Simulation summary

Crystal	Symmetry	Theory	Result	lab value
LaMg2Cu2	C2/m, no. 12	r²SCAN	elastic constant (C11) 88.8 GPa; elastic constant (C12) 52.0 GPa; elastic constant (C13) 29.1 GPa; elastic constant (C22) 71.7 GPa; elastic constant (C23) 43.6 GPa; elastic constant (C33) 94.5 GPa	-
Zr2TiZnC	P4/mmm, no. 123	r²SCAN	volume 17.0 Å³ per atom	-
CaYAgAu	F-43m, no. 216	r²SCAN	wavelength (dip in reflectance) 540 nm; reflectance (dip in reflectance) 30 %	-
YPd2Cu2Ag	Imm2, no. 44	r²SCAN	unscreened plasma energy of free electrons 4.13 eV; least unscreened plasma energy over polarisations 3.68 eV; lowest plasmon 9.00 eV; plasmonic quality −ε1/ε2 at 633 nm 0.24; sunlight absorbed by an opaque piece 38 %; daylight through a 10 nm film 23 %	-
Mn2Pd3Zn	P2/m, no. 10	r²SCAN	mean Bader basin volume (Mn) 11.3 Å³; mean Bader basin volume (Pd) 17.5 Å³; mean Bader basin volume (Zn) 11.6 Å³	-
LiCuIn2Te4	I-4, no. 82	r2SCAN+rVV10	energy above hull 6 meV/atom; cohesive energy 3.17 eV/atom; density 5.42 g/cm³; formation energy with spin-orbit coupling -0.527 eV/atom	-
Cu2InTeS2	Cc, no. 9	r²SCAN	plasma frequency 2.36 eV; rms Fermi velocity 3.05 ×10⁵ m/s; resistivity times mean free path 29.3 ×10⁻¹⁶ Ω m²; lowest plasma frequency 2.00 eV; highest plasma frequency 2.84 eV; resistivity times mean free path along best axis 20.2 ×10⁻¹⁶ Ω m²	-
ZrRh	Cmcm, no. 63	r²SCAN	states at the Fermi level per eV per atom of its element (Zr 4d) 0.83; states at the Fermi level per eV per atom of its element (Rh 4d) 0.29	-
Sr2PdCu4Ga3	P-4m2, no. 115	r²SCAN	interband ε2 (0.5 eV) 92; interband ε2 (0.75 eV) 56; interband ε2 (1 eV) 31; interband ε2 (1.25 eV) 19; interband ε2 (1.5 eV) 15; interband ε2 (2 eV) 11	-
Sc11Ni4Al9	Cmmm, no. 65	r²SCAN	permittivity at 633 nm (ε1) -0.41; permittivity at 633 nm (ε2) 21	-
ThIr2Si2	P4/nmm, no. 129	r²SCAN	field gradient Vzz (Th) 15.0 ×10²¹ V/m²; field gradient's asymmetry (Th) 0.00; quadrupole coupling size (Th) 1126 MHz; highest NQR line (Th) 338 MHz	-
AgNpCl6	R-3	r2SCAN+rVV10	effective density of valence states at 300 K 2e+20 per cm³; distance to the next valence band of its spin 0.35 eV; distance to the valence top of the other spin 0.38 eV	-
RaRuTeO6	P312	r2SCAN shifted to the HSE06 gap	refractive index at long wavelengths 2.06; electronic permittivity 4.24; refractive index at 589 nm 2.34; birefringence at long wavelengths 0.207; birefringence at 589 nm 0.541; onset of direct absorption at 1 per μm 2.26 eV	-
C9H10ClN3O	P-1	r2SCAN+rVV10	electron density of states mass 7.4 m_e; effective density of conduction states at 300 K 5.1e+20 per cm³; distance to the next conduction band 0.24 eV; hole mass 7.1 m_e; hole density of states mass 8.8 m_e; effective density of valence states at 300 K 6.5e+20 per cm³	-
Mg2NiIn	P6_3/mmc, no. 194	r²SCAN	reflectance (450 nm) 61 %; reflectance (550 nm) 55 %; reflectance (633 nm) 56 %; reflectance (650 nm) 57 %	-
SrPtBi	P-6m2, no. 187	r2SCAN+rVV10	resistivity times mean free path along worst axis 19.6 ×10⁻¹⁶ Ω m²	-
Na4Y3NpS8	R-3m, no. 166	r²SCAN	other spins edge below the valence band top 1.78 eV; other spins edge above the conduction band bottom 0.14 eV	-
Sr2GaBi4	I4/mmm, no. 139	r2SCAN+rVV10	reflectance (450 nm) 70 %; reflectance (550 nm) 72 %; reflectance (633 nm) 73 %; reflectance (650 nm) 73 %	-
SrLaON	R3m, no. 160	r²SCAN	electron mass (in the ab plane) 0.67 m_e; electron mass (along c) 0.55 m_e	-
KNi(SO4)2	P-3	HSE06	calculated band gap 1.15 eV	-
Bi4V2O11	P1	r2SCAN shifted to the HSE06 gap	refractive index at long wavelengths 2.10; electronic permittivity 4.40; refractive index at 589 nm 2.17; birefringence at long wavelengths 0.089; birefringence at 589 nm 0.100; Abbe number 21	Bi2VO5.5 (alloy): refractive index 2.42 (visible range, exact wavelength not stated; sol-gel film annealed at 650 C, spectroscopic ellipsometry)
B2 LiHg	-	r²SCAN	wavelength (dip in reflectance) 650 nm; reflectance (dip in reflectance) 73 %	-
C16H15NO	P1, no. 1	r2SCAN+rVV10	mean Bader basin volume (C) 10.0 Å³; mean Bader basin volume (H) 6.6 Å³; mean Bader basin volume (O) 17.9 Å³; mean Bader basin volume (N) 12.0 Å³	-
Tl6SBr4	P4/mnc, no. 128	r2SCAN+rVV10	nearest neighbours (Tl–S) 2.85 Å; nearest neighbours (Tl–Br) 3.27 Å	-